First-principles data

| Crystal | Symmetry | Theory | Minimum Mo–O interatomic distance [angstrom] | Minimum Na–O interatomic distance [angstrom] |
|---|---|---|---|---|
| NaMo3O8 | C2/m, #12 | r2SCAN+U | 1.71 | 2.41 |